Computed values

Ti(CH3)Cl3(ads) → TiCl3(ads) + CH3(ads) on Al3Ti(110) (Al termination, C precoverage 10.7 nm⁻²), 1.4 nm² cell by rev-vdW-DF2 (remark: the layer has a lower arrangement that the search missed; the surface itself rearranges; counts from the reactant's rearranged layer; the top may be too high, as its layer is in a higher form than the reactant's; may include a further rebuilding of the surface) => Ti–C distance in the transition state, breaking bond 3.43 Å, ν‡ (magnitude of the imaginary frequency, fixed slab) 99 cm^-1, ZPE difference between transition state and initial state -0.03 eV
Ti(cyclo[CCHCHCHCH])Cl3* dissociation to TiCl3* + cyclo[CCHCHCHCH]* over the Si/Ti-terminated (0001) facet of Ti5Si3 by rev-vdW-DF2 (remark: the program warned about an electronic state) => Ti–C distance in the transition state, breaking bond 3.59 Å, ν‡ (magnitude of the imaginary frequency, fixed slab) 123 cm^-1, q_ads(TS), net Bader charge -1.64 e, ZPE difference between transition state and initial state 0.01 eV